DFT results

MACE-MPA-0+D3(BJ) (machine-learned potential) gives HfZr3O8 (P1) a polycrystalline shear wave velocity of 3.769 km s⁻¹ and an elastic Debye temperature θD of 555.2 K.
LDA gives the (001) face of Li2MnCoAs2 (P-4m2) (6.2 Å thick film) (remark: doubtful) a density of states within about 0.2 eV of the Fermi energy of 0.695 states/eV per atom, a spin polarisation near the Fermi level of -46.08 % and a max. atomic spin moment ms of 1.793 μ_B.
PET-OMat-S (machine-learned potential) gives a two-dimensional crystal of ordered Mo0.25W0.75S2 an enthalpy of formation of -0.9 eV atom⁻¹.
PBEsol gives a slab cut parallel to the (110) plane of ordered Ta0.5Nb0.5C (slab thickness ca. 11 Å, Miller indices {100} in the underlying cubic lattice, Ti substitution at the outermost Nb positions) an E_vac − EF of 3.9 eV.
PBE predicts that a sheet of Pb3SnI8 has an ionization potential of 6.1 eV.
PET-OMAD-S (machine-learned potential) predicts that the (11-20) face of SnGeSeTe (R3m) (8.5 Å thick film) has a surface energy σ of 0.3 J m⁻².
PBEsol gives antimony replacing carbon (site 2 of 2) in GeC3O8 (C2) (substitution level 1/6) a substitution energy of -0.4 eV.
r2SCAN predicts that Al3N2P (P3m1) (remark: doubtful: it includes the strain energy of another functional's geometry) has an enthalpy of formation of -1.0 eV atom⁻¹.
PBE gives the (11-20) face of MnTe (P63/mmc) (6.3 Å thick film) (remark: not the ground state) a mean distance to the closest neighbouring atom of 2.704 angstrom, a film thickness measured between the outermost atomic centers of 4.505 angstrom and a closest atom–atom distance of 2.692 angstrom.
PBE gives a neutral oxygen monovacancy (next to 2 Ti and 1 V) in TiVO4 (Cmmm) (24-atom simulation cell, with respect to the elemental phases) an E_f of 3.8 eV.
PBEsol gives the (010) face of TiMo2 (P21/m) (6.6 Å thick film) a mean distance to the closest neighbouring atom of 2.635 angstrom, a film thickness measured between the outermost atomic centers of 4.396 angstrom and a closest atom–atom distance of 2.609 angstrom.
HSE06@PBE gives the (010) surface of GaAl2As2P (Cm) (4.0 Å film) a theoretical Eg^dir of 2.799 eV.
PBEsol predicts that the (11-20) surface of PbCdSeTe (R3m) (6.4 Å film) has an ionization potential of 5.0 eV.
PBEsol predicts that Zn2Sc3GaO8 (R-3m) (remark: doubtful: it includes the strain energy of another functional's geometry) has a ZnGa2O4–ZnSc2O4 mixing energy (Fd-3m endmembers as reference) of 24.89 meV per atom.
r2SCAN gives the (010) face of Ni3Sn3Bi (Cm) (4.1 Å thick film) a surface energy σ of 0.9 J m⁻².
PBE predicts that the (110) face of ordered Hf0.5Zr0.5N (P4/mmm) (9.1 Å thick film) has an E_vac − EF of 2.2 eV.